Within DFT-r2SCAN, Pt7Ge2Sb (I4/mmm) is found to have a permittivity at 633 nm (ε1) of -6.9 and a permittivity at 633 nm (ε2) of 23. InBi2 (I4/mmm) was studied in r²SCAN+rVV10, where its permittivity at 633 nm (ε1) equals -12 and its permittivity at 633 nm (ε2) equals 31. Sr<sub>2</sub>ZrRh<sub>4</sub>Sb<sub>3</sub> (P-4m2) was studied in DFT-r2SCAN, where its permittivity at 633 nm (ε1) equals 3.6 and its permittivity at 633 nm (ε2) equals 11. Hf3CoPd2Zn3 (P-62m) was studied in DFT-r2SCAN, where its permittivity at 633 nm (ε1) equals 0.97 and its permittivity at 633 nm (ε2) equals 18. La<sub>6</sub>Sb<sub>3</sub>P<sub>2</sub>Te (C2/m) was studied in r²SCAN+rVV10, where its permittivity at 633 nm (ε1) equals 8.3 and its permittivity at 633 nm (ε2) equals 7.9. Fe<sub>7</sub>Ga (I4/mmm) was studied in DFT-r2SCAN, where its permittivity at 633 nm (ε1) equals -2.3 and its permittivity at 633 nm (ε2) equals 16. Within DFT-r2SCAN, Zr<sub>4</sub>InBi<sub>2</sub> (I-42d) is found to have a permittivity at 633 nm (ε1) of 1.9 and a permittivity at 633 nm (ε2) of 16. La2Ag2In3 (Cmcm) was studied in DFT-r2SCAN, where its permittivity at 633 nm (ε1) equals -2.2 and its permittivity at 633 nm (ε2) equals 20. Sr<sub>2</sub>Rh<sub>3</sub>Sb<sub>2</sub> (C2/m) was studied in DFT-r2SCAN, where its permittivity at 633 nm (ε1) equals 1.2 and its permittivity at 633 nm (ε2) equals 13. Within DFT-r2SCAN, MgTi<sub>2</sub>In<sub>3</sub> (P4/mmm) is found to have a permittivity at 633 nm (ε1) of 6.1 and a permittivity at 633 nm (ε2) of 28. Ca3LaGa4 (P4/mmm) was studied in DFT-r2SCAN, where its permittivity at 633 nm (ε1) equals -7.1 and its permittivity at 633 nm (ε2) equals 20. Ti<sub>6</sub>O<sub>2</sub>N (Pnnm) was studied in DFT-r2SCAN, where its permittivity at 633 nm (ε1) equals 4.8 and its permittivity at 633 nm (ε2) equals 21. LaRh<sub>2</sub>PdB (P4/mmm) was studied in DFT-r2SCAN, where its permittivity at 633 nm (ε1) equals 14 and its permittivity at 633 nm (ε2) equals 27. Within DFT-r2SCAN, Ag5F2 (C2/m) is found to have a permittivity at 633 nm (ε1) of 2.0 and a permittivity at 633 nm (ε2) of 6.5. YNi5Ga7 (Imm2) was studied in DFT-r2SCAN, where its permittivity at 633 nm (ε1) equals 0.96 and its permittivity at 633 nm (ε2) equals 15. Ca2AgAu (P21/m) was studied in DFT-r2SCAN, where its permittivity at 633 nm (ε1) equals -6.2 and its permittivity at 633 nm (ε2) equals 9.9. La2Ni3PdSb4 (P-4m2) was studied in DFT-r2SCAN, where its permittivity at 633 nm (ε1) equals 0.88 and its permittivity at 633 nm (ε2) equals 17. Within DFT-r2SCAN, MnPt<sub>2</sub> (Cmcm) is found to have a permittivity at 633 nm (ε1) of -1.3 and a permittivity at 633 nm (ε2) of 32. SrMg2SnGe (I4mm) was studied in DFT-r2SCAN, where its permittivity at 633 nm (ε1) equals 5.8 and its permittivity at 633 nm (ε2) equals 19. Zr<sub>5</sub>Sn<sub>2</sub>Ge<sub>2</sub> (Cmce) was studied in DFT-r2SCAN, where its permittivity at 633 nm (ε1) equals 4.8 and its permittivity at 633 nm (ε2) equals 16. Au<sub>6</sub>ZnGe<sub>2</sub> (C2/m) was studied in DFT-r2SCAN, where its permittivity at 633 nm (ε1) equals -16 and its permittivity at 633 nm (ε2) equals 22. Within DFT-r2SCAN, EuCuOSe (P4/nmm) is found to have a permittivity at 633 nm (ε1) of 5.9 and a permittivity at 633 nm (ε2) of 1.4. Ca<sub>8</sub>Mg<sub>2</sub>Al (Imm2) was studied in DFT-r2SCAN, where its permittivity at 633 nm (ε1) equals -8.1 and its permittivity at 633 nm (ε2) equals 7.8. Sc6Ir5Ag (Immm) was studied in DFT-r2SCAN, where its permittivity at 633 nm (ε1) equals -6.6 and its permittivity at 633 nm (ε2) equals 12. YCu<sub>4</sub>Al<sub>8</sub>Si (I4/mmm) was studied in DFT-r2SCAN, where its permittivity at 633 nm (ε1) equals 4.2 and its permittivity at 633 nm (ε2) equals 17. Within DFT-r2SCAN, Ru<sub>2</sub>GeSb (Pmc2<sub>1</sub>) is found to have a permittivity at 633 nm (ε1) of 16 and a permittivity at 633 nm (ε2) of 18. Within DFT-r2SCAN, ordered Pd<sub>3</sub>Ga<sub>0.75</sub>Al<sub>0.25</sub> (P4/mmm) is found to have a permittivity at 633 nm (ε1) of -2.0 and a permittivity at 633 nm (ε2) of 33. Ti3PtAl2C (Fd-3m) was studied in DFT-r2SCAN, where its permittivity at 633 nm (ε1) equals -0.46 and its permittivity at 633 nm (ε2) equals 20. ErOsB<sub>2</sub> (Pnma) was studied in DFT-r2SCAN, where its permittivity at 633 nm (ε1) equals 9.2 and its permittivity at 633 nm (ε2) equals 20. Mn<sub>2</sub>FeGe (P4/mmm) was studied in DFT-r2SCAN, where its permittivity at 633 nm (ε1) equals 1.9 and its permittivity at 633 nm (ε2) equals 27. Within r²SCAN+rVV10, LiYbBi (Pnma) is found to have a permittivity at 633 nm (ε1) of 14 and a permittivity at 633 nm (ε2) of 4.8. Within DFT-r2SCAN, Y<sub>4</sub>Rh<sub>3</sub>Si (Pmm2) is found to have a permittivity at 633 nm (ε1) of -3.0 and a permittivity at 633 nm (ε2) of 23.